{"compound": "BaCa2Si3O9", "space_group": "P-1", "system": "N on O's site, site 2i at 0.14 0.86 0.35", "method": "r2SCAN with HSE06 band edges", "emission FWHM at 300 K for electron capture in charge state 0 [eV]": 0.82}
{"compound": "tetragonal Zn2SnSiP4", "space_group": "No. 82", "system": "substitutional vanadium on the Sn site", "method": "r2SCAN with HSE06 band edges", "emission FWHM at 300 K for electron capture in charge state 0 [eV]": 0.22}
{"compound": "monoclinic Na2PdP2O7", "space_group": "No. 15", "system": "Pd_Na", "method": "r2SCAN with HSE06 band edges", "emission FWHM at 300 K for electron capture in charge state +1 [eV]": 0.63}
{"compound": "tetragonal magnesium mercury zinc sulfide MgHgZn2S4", "space_group": "No. 121", "system": "Fe_Mg", "method": "r2SCAN with HSE06 band edges", "emission FWHM at 300 K for electron capture in charge state +1 [eV]": 0.33}